Calculated properties

amorphous InGaZnO4 of low density (5.53 g/cm³), O atom (neighbours Ga at 1.90 Å (which has 4 O), Ga at 1.94 Å (5 O), Zn at 2.12 Å (5 O), In at 2.17 Å (6 O)), defect-free, quenched sample 5
functional: LAK ΔSCF on r²SCAN geometries
remark: not checked against measurements; a learned potential made the glass
O 1s core-level binding energy shift relative to the O average in the defect-free film: 0.07 eV